Calculated properties

With GGA-PBE, we obtain for CaCd$_2$Sb$_2$ [P$\bar{3}$m1] a density of 5.72 g/cm³, an energy above competing phases of -44 meV/atom and a cohesive energy of 2.23 eV/atom. Calculations on CsY$_2$CuSe$_4$ [Cmcm] with r2SCAN+rVV10 yield a density of 5.33 g/cm³, an energy above competing phases of -4 meV/atom and a cohesive energy of 4.81 eV/atom. With r2SCAN meta-GGA, we obtain for Os$_2$ZrAl [Fm$\bar{3}$m] a density of 13.28 g/cm³, an energy above competing phases of 66 meV/atom, a cohesive energy of 6.87 eV/atom and a states at Fermi level of 0.80 per eV per atom. Calculations on Hf$_2$VN$_3$ [P$\bar{3}$m1] with r2SCAN meta-GGA yield a density of 11.39 g/cm³, a cohesive energy of 6.98 eV/atom and a states at Fermi level of 0.26 per eV per atom.